single Ni adatom on a (1×1) Ni monolayer on Ru(0001) by RPBE (remark: the same calculation in r2SCAN+rVV10 missed its lab check on metal adatoms; it's partly embedded in the top layer; the added element's arrangement is assumed) -> adatom binding energy relative to the free atom (negative = bound) -3.093 eV
Si0.5Ge0.5(100), with OH on each dimer's Si and H on its Ge, on alternate sides of the row, after replacing 0.8 OH per nm² by Cl, cell area 1.23 nm² by HSE06//r2SCAN+rVV10 (remark: one random arrangement of the alloy; r2SCAN+rVV10 missed its lab check on level shifts) -> E_vac(modified) − E_vac(unmodified), each relative to the potential deep in the slab 0.54 eV
PdSi (#62), Si(i) defect by RPBE + transition-state theory with r2SCAN vibrations (remark: the same calculation in r2SCAN missed its lab check on diffusion in compounds; its lowest form is Si on Pd's site plus Pd interstitial) -> log10(D_defect,c / cm² s⁻¹) at 300 °C -7.4
reaction OH* → H* + O* on Mo/Si-terminated tetragonal MoSi2(110) by harmonic transition-state theory on RPBE//rev-vdW-DF2 -> base-10 logarithm of the forward reaction rate constant in s⁻¹ at 200 °C 6.3, base-10 logarithm of the forward reaction rate constant in s⁻¹ at 300 °C 7.4, base-10 logarithm of the forward reaction rate constant in s⁻¹ at 400 °C 8.3, log10 of the reverse rate constant in s⁻¹ at 300 °C, per site at unit coverages 3.2
Mg-doped, O-deficient tetragonal ZrO2 (P42/nmc) with Mg on 3.12% of cation sites and compensating vacancies on 1.56% of O sites, on a (001) polar-phase template at -3% epitaxial strain, in its own energetically favored orientation, one Zr31MgO63 quasirandom configuration by LDA (remark: not checked against measurements) -> average high-frequency dielectric constant ε_∞ 5.51
RhCl(PF3)2* + B* → Rh(PF3)2* + BCl* step on the (211) surface of Rh by rev-vdW-DF2 (remark: the barrier may be far too high, as the path may not begin at the reactant's lowest pose; the path may not begin at the reactant's pose) -> TS Rh···Cl distance (bond cleavage) 2.58 Å, Cl-B bond length in the transition state (forming bond) 2.41 Å, TS imaginary mode frequency with a frozen slab (absolute value) 27 1/cm, net Bader charge of the adsorbate at the transition state 0.04 e, zero-point energy contribution to the forward activation barrier 0.00 eV
wurtzite AlN alloyed with Sc at 37.5% of the cation sites, zero external stress, random alloy modelled by one Al30Sc18N48 SQS, no domain walls by LDA -> piezoelectric coefficient d33 47.1 pm/V, piezoelectric coefficient d31 -16.5 pm/V, piezoelectric coefficient d15 -2.4 pm/V, d33,f (clamped film, along c) 18.22 pm/V
cubic AlAs, B(Al) defect, charge state 0, defect concentration 1×10²⁰ cm⁻³, T = 300 K, within the RTA by r2SCAN + T-matrix and Boltzmann transport (remark: this method missed its lab check) -> frequency up to which the spectral thermal conductivity integrates to 50% of κ_lat 1.9 THz, MFP at the 50% point of the phonon thermal conductivity accumulation function 410 nm
gaseous InMe(OSiH3), name: methyl(siloxo)indium by ωB97M-V without VV10//ωB97X-D3(BJ) (remark: not checked against measurements) -> orientationally averaged static electronic polarizability 13.4 Å3
Ta2N (#162), Mo(i) defect by PBEsol on r2SCAN geometries (remark: not checked against measurements; a lower, disordered structure isn't counted; it pushes an atom of N off its site) -> Mo defect formation energy (reference: elemental bulk Mo) 8.33 eV
the reaction COH* → CO* + H* on Si-terminated NiSi2(111) by RPBE//rev-vdW-DF2 -> forward barrier E_a,fwd, referenced to the adsorbed reactant 0.57 eV
AlHf (#63), Hf excess of 0.2 at.% by r2SCAN + dilute-defect thermodynamics (remark: this method missed its lab check on diffusion in compounds) -> Q_eff for Al interstitial-mediated diffusion, ∥ b, 300 °C (E_f + E_m) 5.57 eV
aqueous Ge-O scission with the HF/H3O⁺ pair as the etchant (Ge(OH)3-OGe(OH)3 cluster for GeO2), 3 extra explicit H2O, [preassociated etchant] = 1 M, associative mechanism by ωB97M-V/SMD//B3LYP-D4 (remark: this method missed its lab check) -> relative Gibbs energy of the pre-reactive complex (25 °C, separated reactants as zero) 21.4 kJ/mol, relative Gibbs energy of TS1 (Ge-F formation, 25 °C, separated reactants taken as zero) 32.9 kJ/mol, Gibbs free energy of the first intermediate (adduct) relative to the separated reactants at 25 °C 17.8 kJ/mol, second-intermediate free energy referenced to the free reactants (adduct, 25 °C) 6.6 kJ/mol, Gibbs free energy change from the isolated reactants to transition state 3 (germanium–oxygen bond scission) at 25 °C 20.8 kJ/mol, product-complex free energy at 25 °C, referenced to the free reactants 18.4 kJ/mol
substitutional Mo at the Rh site of the Σ5 (310)[001] symmetric tilt grain boundary in CsCl-type RhAl, solute concentration at the boundary of 1 atom/0.84 nm² by PBEsol (remark: not checked against measurements) -> minimum segregation energy over all sites, relative to a substitutional site in bulk RhAl (negative if bound) -0.52 eV
O_As near the interface of Al2O3 on In0.5Ga0.5As(001) with As termination, 4.4 Å inside the In0.5Ga0.5As from interface 1, where its top As-terminated (001) surface meets Al2O3 by HSE06 (remark: one site in one model; includes a wider rearrangement of the stack; this method missed its lab check) -> (+1/-1) charge transition level above the VBM of In0.5Ga0.5As 0.45 eV
CF2/α-cristobalite SiO2(101), single-silanol density 4.9 nm⁻², 0.61 intact molecules per nm² by r2SCAN+rVV10 (remark: this method missed its lab check; at best metastable, as a reacted form is lower in r2SCAN+rVV10) -> binding energy to the surface (negative if bound) -0.41 eV
Al–Ni pair (neutral atoms, isolated), spin-polarized (unrestricted), lowest state found by scalar-relativistic Hartree-Fock (remark: unlike r2SCAN's) -> number of unpaired electrons (n_α − n_β) at r = 1.8 Å 3
dissociation of gas-phase FeBr(CO)4⁺ into Fe(CO)4⁺ and Br by ωB97M-V//ωB97X-D3(BJ) (remark: not checked against measurements; a ground state's spin is unsure) -> reaction energy for dissociation at 0 K 1.74 eV
bare Co(0001) slab, reaction AlMe2(OiPr) → AlCH3* + CH3* + C3H7O* (in which further bonds part too; AlMe2(OiPr) = isopropoxodimethylaluminium), supercell area 0.84 nm², p_gas = 10 Pa by transition-state theory on r2SCAN+rVV10 (remark: this method missed its lab check on sticking probabilities; a higher saddle may lie on the way; a lower path may exist; other bonds change too; with estimated vibrations) -> log10 of the forward prefactor in s⁻¹ at 250 °C, with the adsorbed state as the initial state 12.1, log10(k/s⁻¹) from the adsorbed state at 250 °C 5.1
(001)-oriented SnF4 surface, reaction Sn(acac)* + F* + Hacac(g) → Sn(acac)2* + HF(g) at a top Sn atom (originally bonded to 6 F), cell area 1.65 nm² by HSE06-D3(BJ)//r2SCAN+rVV10 (remark: not checked against measurements) -> ΔE of ligand uptake 0.17 eV
gas-phase reaction CH3C(CH2)NH2 → CH2CCH2 + NH3 by rev-vdW-DF2//PBE0-D3(BJ) (remark: not checked against measurements) -> reaction enthalpy at 298 K 127.6 kJ/mol
amorphous multicomponent oxide with In, Ga and Zn cations in a mole ratio of 2:1:1, O atom (bonded to 2 In and 2 Zn; 2.77 Å from the defect) at an O vacancy (charge +2; the missing O was bonded to 3 In and 1 Zn; nearest metals In at 2.4 Å, Zn at 2.5 Å, In at 2.6 Å, In at 2.6 Å and In at 3.4 Å) by r2SCAN (remark: not checked against measurements; a learned potential made the glass; without the cell's charged background, about 0.2 eV higher per unit of positive charge; with the core hole its sign may differ) -> initial-state O 1s core-level binding energy shift relative to the O average in the defect-free film 1.04 eV, initial-state O 1s core-level shift (CLS) from the same atom's binding energy in the pristine structure 0.37 eV
an isolated pair of neutral N and Ag atoms, lowest electronic state found, classical scattering by the repulsive part of the potential, by centre-of-mass energy by scalar-relativistic PBE0 (remark: not checked against measurements) -> σ_m at 100 eV 2.60 Å², σ_m at 300 eV 1.54 Å², σ_m at 1000 eV 0.784 Å², σ_m at 3000 eV 0.351 Å²
BaZrO3 perovskite, pseudomorphic (110) layer, in-plane strain ε_xx = ε_yy = 0%, C2/c, pseudocubic axes b ≥ a, one domain, constant-strain conditions at 0 K by r2SCAN+rVV10 with PBEsol's Born charges and ε∞ (remark: not checked against measurements; its symmetry isn't settled) -> average total (electronic + ionic) dielectric constant 49.1, static k value in the film thickness direction 48.7, static dielectric constant along a 49.4, static permittivity ε_b 48.2, static ε_r along c 49.6